r2SCAN+rVV10 predicts that a 3-atom Ni cluster on β-Si3N4(10-10) with 4.5 NH2 and 4.5 NH per nm² (lowest-energy structure found, unreacted with the surface) (remark: this method missed its lab check; may include a change of the surface itself; an atom lies within the surface; rests on an intact structure that is metastable against reacting with the surface; the flat form isn't level) has an E_detach (one atom to an isolated adatom) of 1.78 eV. r2SCAN predicts that a N dopant on a Se site paired with a vacant Zn site (NSe–VZn) in ZnSe (zinc selenide) (charge -2, C3v symmetry, atom: the defect's N, with 3 Zn as neighbours) has a highest local vibrational mode (LVM) frequency with only this atom allowed to move of 535 cm⁻¹, a second-highest vibrational wavenumber from the single-atom partial Hessian (all other atoms frozen) of 535 cm⁻¹ and a single-atom vibrational frequency in the softest direction with all other atoms frozen of 298 cm⁻¹. HSE06 gives Ga replacing Si near the interface of an amorphous SiO2 layer on amorphous InGaZnO4 (1.3 Å into the amorphous SiO2 from interface 1, at a site bonded to 4 O, Fermi level at the VBM of amorphous InGaZnO4, against α-Ga and Si) (remark: one site in one model; a hybrid's energy for a metal is a doubtful reference; not checked against measurements) a formation energy for a defect charge of +1 of 4.80 eV, a formation energy for a defect charge of 0 of 5.85 eV and a formation energy for a defect charge of -1 of 6.50 eV. rev-vdW-DF2 predicts that the transition state for hydrogen diffusion into stepped ruthenium(10-15) (adsorbed hydrogen at 9.9 atoms per nm² (10 per cell), only the most loosely bound atom going subsurface, between its most favorable sites on the surface and at most 2.15 Å below it) has a vibrational wavenumber of H in the frozen host (lower of two modes normal to the path) of 1668 cm⁻¹ and a H vib. freq. (fixed host, higher of 2 modes ⊥ to path) of 1809 cm⁻¹. HSE06 predicts that a Hf dopant on an Al site paired with a La dopant on an Al site (HfAl–LaAl) in sapphire (alumina) (most favourable atomic arrangement for each defect charge) (remark: the supercell may bias an open shell's anisotropy; not checked against measurements) has a change in defect formation energy at -1.5% volumetric strain under hydrostatic deformation, charge state 0 of 738 meV, a change in defect formation energy at +1.5% volumetric strain under hydrostatic deformation, charge state 0 of -718 meV, a strain-induced shift in formation energy under -2% in-plane biaxial strain on (001), charge state q = 0 of 2048 meV, a strain-induced shift in formation energy under +2% in-plane biaxial strain on (001), charge state q = 0 of -1927 meV, a strain-induced shift in formation energy for the lowest-energy defect orientation, uniaxial stress along [100], -1% strain, q = 0 of 349 meV and a strain-induced shift in formation energy for the lowest-energy defect orientation, uniaxial stress along [100], +1% strain, q = 0 of -347 meV. rev-vdW-DF2 predicts that the band of the O-H stretch of hydrogen-bonded OH bonded to Si (the higher in wavenumber of 2 such; one mode per cell) at the reacting site before the step Ge-O-H* + HfCl4 → Ge-O-HfCl3* + HCl (earlier: GeCl4 binds at O-H and loses Cl as HCl, then H2O replaces the grafted group's Cl with OH, releasing HCl (three times)) on (101) surface of α-cristobalite SiO2 with 4.9 Q³ silanols/nm² (1.6 nm² per periodic cell) has a mean bond distance of the stretching bonds of 0.984 Å. PBEsol on HSE06 geometries gives a Mn dopant on a Ti site (MnTi) in anatase titanium dioxide in No. 141 (charge 0, spin 3/2, about D2d symmetry, nucleus: O with 1 Mn at 1.89 Å and 2 Ti at 1.94 to 1.95 Å, 1.89 Å from the atom with the most spin, mean of 2 alike) a ¹⁷O isotropic hyperfine coupling constant of 0.08 MHz, an axial component of the ¹⁷O hyperfine tensor, (A∥ − A_iso)/2 of 2.82 MHz, a nuclear quadrupole coupling constant of ¹⁷O of 2.17 MHz and a spin-up minus spin-down electron count in the atom's Voronoi cell of 0.032 electrons. optB86b-vdW gives a bilayer of ZrSSe (S-Zr-Se from the bottom) on ZrSSe (Se-Zr-S from the bottom) sliding from AcB CbA to AcB AcB stacking (stacking written from the bottom layer up, anion sites capitalized) (remark: not checked against measurements) a fixed lattice constant (a = a_monolayer) of 3.708 Å. DD-r2SCAN gives Al on Hf's site next to a vacancy of O in monoclinic HfO2 in P21/c (on the O site with 3 Hf neighbours at a mean 2.08 Å, net spin 0 μB at charge +1 and 1 μB at charge 0) (remark: such values missed their lab check) a vertical emission energy for recombination of a conduction band electron with the defect in charge state +1 of 0.71 eV and an E_opt (vertical), electron photoionization to the conduction band from charge 0 of 3.11 eV. HSE06 predicts that an O vacancy with added NH near the interface of amorphous HfO2 on amorphous SiO2 (distance from interface 1 into the amorphous HfO2: 1.2 Å) (remark: one site in one model; the passivant doesn't stay bonded at the defect; includes a wider rearrangement of the stack; an unsure charge correction; its depth differs with its charge; this method missed its lab check) has a (+6/+5) charge transition level above the VBM of amorphous HfO2 of 1.61 eV and a (+5/0) charge transition level above the VBM of amorphous HfO2 of 2.03 eV. PBEsol on r2SCAN+rVV10 geometries predicts that Y on the Hf sublattice at the 180° domain boundary on (010) in polar orthorhombic HfO2 (Pca2_1, No. 29) (tetragonal pattern maintained, polar layers aligned, -2% biaxial strain orthogonal to the polar axis, defect charge q = -1, located at (0, 0, 0) of the non-polar parent cell, one defect per 52 Å² of wall) (remark: not checked against measurements; the wall is held partway through a step, so it depends on the defects' spacing; uncorrected for its images' field, which can attract the wall) has a domain-wall binding energy of the defect (positive = bound) of 0.219 eV. r2SCAN predicts that an O atom (bonded to 2 Ga and 1 Zn at 1.83 to 2.03 Å) in a-Ga-Zn-O (cation ratio Ga:Zn = 2:1) (undefected host, quenched structure no. 4) (remark: such values missed their lab check; a learned potential made the glass; the sign means little, as η is near 1) has a ¹⁷O NMR quadrupolar coupling parameter C_Q of 3.87 MHz and a quadrupolar asymmetry of 0.97.